Simulation summary

Calculations on In substituting for Si in SrPd2GaSi (space group P4/nmm) (1 in 8) with PET-OMat-S (machine-learned potential) yield a substitution energy of 0.23 eV.
With DFT (r2SCAN), we obtain for a Cu-for-vanadium substitution in TiAl3-type VPt3 (1 in 8) (remark: doubtful) a substitution energy of 1.74 eV.
With DFT (r2SCAN), we obtain for N substituting for O (3-fold site) in SrCuO2 (space group Cmcm) (1 in 16) a substitution energy of 3.45 eV.
With DFT (r2SCAN), we obtain for a Na-for-Li substitution in monoclinic LiInP2O7 (space group P21) (1 in 6) (remark: doubtful: the cell isn't fully relaxed) a substitution energy of 0.25 eV.
Calculations on Pt substituting for Pd in La2FePdO6 (space group R-3) (1 in 4) with DFT (r2SCAN) (remark: not the ground state; doubtful) yield a substitution energy of -0.18 eV.
Calculations on a Ga-for-Mn substitution in trigonal MnTe2 (space group P-3m1) (1 in 9) with PET-OMat-S (machine-learned potential) (remark: doubtful: it includes the strain energy of another functional's geometry) yield a substitution energy of 0.39 eV.
Calculations on a Pb-for-Sb substitution in tetradymite-type Sb2SeTe2 (1 in 14) with DFT (LDA) (remark: doubtful: it includes the strain energy of another functional's geometry) yield a substitution energy of -0.21 eV.
With SCAN+rVV10, we obtain for a Ba-for-K substitution in tetragonal K2LiScCl6 (space group I4/m) (1 in 10) (remark: doubtful: it includes the strain energy of another functional's geometry) a substitution energy of -0.61 eV.
With SevenNet-l3i5 (machine-learned potential), we obtain for a Sn-for-In substitution (site 4 of 5) in orthorhombic In5GaP2Sb4 (space group Pmm2) (1 in 10) a substitution energy of 0.50 eV.
With r2SCAN+SOC, we obtain for a Pb-for-Si substitution in K2NiF4-type Ca2SiO4 (space group I4/mmm) (1 in 5) (remark: doubtful: it includes the strain energy of another functional's geometry) a substitution energy of 8.71 eV.
With DFT (r2SCAN), we obtain for a Te-for-Sb substitution (site 6 of 8) in triclinic In2Ga3Al3Sb8 (space group P1) (1 in 16) (remark: doubtful) a substitution energy of 0.28 eV.
Calculations on a H-for-O substitution (6-fold site) in trigonal Ba3SrTa2O9 (space group P-3m1) (1 in 27) with DFT (r2SCAN) yield a substitution energy of 5.71 eV.
With hybrid DFT (HSE06), we obtain for Zr substituting for Ta (12-fold site) in Ta7Cu6 (space group R-3m) (1 in 28) a substitution energy of 0.20 eV.
Calculations on a Si-for-Sn substitution in rhombohedral SnGe3 (space group R-3m) (1 in 8) with DFT (PBEsol) yield a substitution energy of 0.04 eV.
With PET-MAD-S 1.6+D3(BJ) (machine-learned potential), we obtain for a Mg-for-In substitution in monoclinic Y2ScInN4 (space group C2/m) (1 in 4) a substitution energy of -1.30 eV.
With r2SCAN+SOC, we obtain for a Sc-for-Al substitution (6-fold site) in trigonal Pt2Al3 (space group P-3m1) (1 in 18) (remark: doubtful: it includes the strain energy of another functional's geometry) a substitution energy of 0.09 eV.